Computed values

With DFT-PBEsol, we obtain for Mg2AuGaSe4 in I-42m a hole mass (harmonic mean over directions) of 0.370 m_e, a shear modulus (Hill average) of 15.87 GPa, a Young's modulus (Hill average) of 43.53 GPa, an elastic constant C11 of 70.61 GPa and an elastic constant C12 of 53.61 GPa.